Formula  Case  Theory  Remark  Hirshfeld magnetic moment of Zr [μ_B]  Total spin moment M_tot [μ_B]
lone zirconium atom on a free-standing one-layer 1T-HfSe2 membrane with two Se vacancies, one in each face and as near each other as possible  at its energetically most favourable site  r2SCAN+rVV10  the spin state depends on the k-mesh  1.02  2